Simulation summary

Cs2Li2MgZnS4 (space group C222) by PBEsol (remark: doubtful) -> reciprocal of the direction-averaged inverse hole effective mass 0.842 m_0
MgHgO2 (space group C2/c) by r2SCAN -> reciprocal of the direction-averaged inverse hole effective mass 1.116 m_0
ZnCdAt4 (space group I-4), 1 + 1 superlattice by rev-vdW-DF2 -> reciprocal of the direction-averaged inverse hole effective mass 0.444 m_0
trigonal GaAl$_5$N$_6$ (gallium aluminum nitride) (space group P31m) by r2SCAN-L -> reciprocal of the direction-averaged inverse hole effective mass 0.755 m_0
CsHgBiBr3Cl3 (space group P1) by SOGGA (remark: doubtful) -> reciprocal of the direction-averaged inverse hole effective mass 8.989 m_0
monoclinic ordered In$_{0.5}$Al$_{0.5}$P$_{0.25}$Sb$_{0.25}$As$_{0.5}$ (space group Pm) by r2SCAN (remark: doubtful) -> reciprocal of the direction-averaged inverse hole effective mass 0.180 m_0
CuAlSTe (space group I212121) by PBEsol -> reciprocal of the direction-averaged inverse hole effective mass 0.321 m_0, G$_{VRH}$ 28.78 GPa, VRH-averaged elastic modulus E 75.98 GPa, Poisson's ratio (Voigt–Reuss–Hill average) 0.320, polycrystalline longitudinal sound velocity 4.814 km/s
tetragonal K$_2$SrMgP$_2$ (potassium strontium magnesium phosphide) (space group P$\bar{4}$m2) by mBJ (remark: doubtful) -> reciprocal of the direction-averaged inverse hole effective mass 6.438 m_0
tetragonal CuAgHgI$_4$ (copper silver mercury iodide) (space group I$\bar{4}$) by GFN1-xTB (tight binding) -> reciprocal of the direction-averaged inverse hole effective mass 1.413 m_0, G$_{VRH}$ 8.50 GPa, VRH-averaged elastic modulus E 21.16 GPa, frequency of the highest optical mode at Γ in the computed cell 180.2 cm⁻¹, enthalpy of mixing ΔH$_{mix}$ from the I$\bar{4}$2m end members Ag$_2$HgI$_4$ and Cu$_2$HgI$_4$ -4.167 meV per atom, Poisson's ratio (Voigt–Reuss–Hill average) 0.244
monoclinic BiCs$_2$S$_3$SeY (space group Pm) by HLE17 -> reciprocal of the direction-averaged inverse hole effective mass 0.649 m_0
CsNa4H5 (space group C2/m) by r2SCAN -> reciprocal of the direction-averaged inverse hole effective mass 1.448 m_0, frequency of the highest optical mode at Γ in the computed cell 994.2 cm⁻¹
rhombohedral Ca$_3$GeN$_3$ (space group R$\bar{3}$) by optB88-vdW -> reciprocal of the direction-averaged inverse hole effective mass 1.438 m_0
ScInAl2N4 (space group Cm) by LAK -> reciprocal of the direction-averaged inverse hole effective mass 0.673 m_0
rhombohedral SrBi$_2$S$_4$ (strontium bismuth sulfide) (space group R$\bar{3}$m) by rVV10 -> reciprocal of the direction-averaged inverse hole effective mass 0.561 m_0, G$_{VRH}$ 23.41 GPa, VRH-averaged elastic modulus E 58.92 GPa, stiffness matrix element C11 89.02 GPa, stiffness matrix element C12 26.85 GPa
RbScGeBr3Cl3 (space group P1) by r2SCAN+D3(BJ) (remark: doubtful) -> reciprocal of the direction-averaged inverse hole effective mass 4.179 m_0
tetragonal BeMgZn$_2$Te$_4$ (beryllium magnesium zinc telluride) (space group P$\bar{4}$2m) by HSE06 -> reciprocal of the direction-averaged inverse hole effective mass 0.431 m_0, G$_{VRH}$ 23.21 GPa, VRH-averaged elastic modulus E 60.12 GPa, frequency of the highest optical mode at Γ in the computed cell 415.1 cm⁻¹, enthalpy of mixing ΔH$_{mix}$ from the P$\bar{4}$3m end members BeZn$_3$Te$_4$ and BeMg$_3$Te$_4$ 10.36 meV per atom, Poisson's ratio (Voigt–Reuss–Hill average) 0.295
Cs2Na2PoTe (space group Imma) by optB86b-vdW -> reciprocal of the direction-averaged inverse hole effective mass 0.848 m_0
monoclinic BrCl$_5$Ge$_2$Sr (space group Cm) by rVV10 -> reciprocal of the direction-averaged inverse hole effective mass 1.418 m_0, frequency of the highest optical mode at Γ in the computed cell 224.7 cm⁻¹
cubic O$_7$Si$_2$Y$_2$ (space group Fd$\bar{3}$m) by OFR2 -> reciprocal of the direction-averaged inverse hole effective mass 1.492 m_0
monoclinic ordered BiSeI$_{0.25}$Br$_{0.75}$ (space group Cm) by rVV10 -> reciprocal of the direction-averaged inverse hole effective mass 1.465 m_0, G$_{VRH}$ 10.72 GPa, VRH-averaged elastic modulus E 27.84 GPa, frequency of the highest optical mode at Γ in the computed cell 167.9 cm⁻¹, enthalpy of mixing ΔH$_{mix}$ from the P21/m end members BiSeI and BiSeBr 1.798 meV per atom, Poisson's ratio (Voigt–Reuss–Hill average) 0.299
AgGeNO (space group Pmc21) by mBEEF -> reciprocal of the direction-averaged inverse hole effective mass 0.861 m_0
monoclinic Pb$_3$HgTe$_4$ (lead mercury telluride) (space group Pm) by PBEsol -> reciprocal of the direction-averaged inverse hole effective mass 0.250 m_0
HfPtS3Te (space group P3m1) by r2SCAN+D3(BJ) -> reciprocal of the direction-averaged inverse hole effective mass 1.540 m_0
monoclinic AlN$_3$SiZn (space group P2$_1$) by PBEsol -> reciprocal of the direction-averaged inverse hole effective mass 1.162 m_0, G$_{VRH}$ 116.8 GPa, VRH-averaged elastic modulus E 294.3 GPa, Poisson's ratio (Voigt–Reuss–Hill average) 0.260, polycrystalline longitudinal sound velocity 9.101 km/s
LaSeCl (space group Pmmn) by LDA (remark: doubtful) -> reciprocal of the direction-averaged inverse hole effective mass 0.592 m_0
rhombohedral ordered In$_{0.8}$Al$_{0.2}$P (space group R3m) by r2SCAN+SOC -> reciprocal of the direction-averaged inverse hole effective mass 0.240 m_0
rhombohedral ordered Sn$_{0.5}$Ge$_{1.5}$SiN$_4$ (space group R$\bar{3}$m) by PBEsol -> reciprocal of the direction-averaged inverse hole effective mass 0.672 m_0, G$_{VRH}$ 176.5 GPa, VRH-averaged elastic modulus E 427.0 GPa, stiffness matrix element C11 506.7 GPa, stiffness matrix element C12 132.3 GPa
cubic Sr$_2$ScNbO$_6$ (strontium scandium niobium oxide) (space group Fm$\bar{3}$m) by N12 (remark: doubtful) -> reciprocal of the direction-averaged inverse hole effective mass 1.350 m_0
orthorhombic Hf$_2$N$_4$OSTi$_2$ (space group Amm2) by r2SCAN -> reciprocal of the direction-averaged inverse hole effective mass 0.606 m_0, frequency of the highest optical mode at Γ in the computed cell 851.3 cm⁻¹
trigonal Al$_2$As$_2$BP (space group P3m1) by LDA -> reciprocal of the direction-averaged inverse hole effective mass 0.239 m_0
RbNaCdSnCl6 (space group R3) by PBEsol -> reciprocal of the direction-averaged inverse hole effective mass 1.054 m_0, G$_{VRH}$ 8.43 GPa, VRH-averaged elastic modulus E 22.88 GPa, stiffness matrix element C11 41.35 GPa, stiffness matrix element C12 22.99 GPa
CsK2YNb2O8 (space group P-3m1) by r2SCAN+D3(BJ) (remark: doubtful) -> reciprocal of the direction-averaged inverse hole effective mass 4.175 m_0